At the ωB97M-V//ωB97X-D3(BJ) level, gaseous Sn(CH2tBu)Cl3 (name: trichloro(neopentyl)tin) shows a proportion of Cl 3p character in the extra electron's orbital in the optimised anion structure of 34 %, a proportion of Sn 5s character in the extra electron's orbital in the optimised anion structure of 27 %, a proportion of Sn 5p character in the extra electron's orbital in the optimised anion structure of 25 %, a proportion of C 2p character in the extra electron's orbital in the optimised anion structure of 8 % and a r.m.s. radius of the attached electron's orbital in the geometry-optimised anion of 2.3 Å.
At the r2SCAN+rVV10 level, a surface Ir atom (bonded to 9 Ir, and to C of the adsorbate; 0.2 Å above the adsorbate-free surface's top heavy atom; one of 2 alike) beside intact adsorbed W(CO)6 on clean Ir(111) surface (coverage 0.98 × 10¹⁴ cm⁻²) (remark: at best metastable, as a reacted form is lower) shows a shortest Ir–Ir bond of 2.73 Å, a largest bonded Ir–Ir distance of 2.83 Å and a distance from surface Ir to the bonded C atom of the adsorbate of 1.95 Å.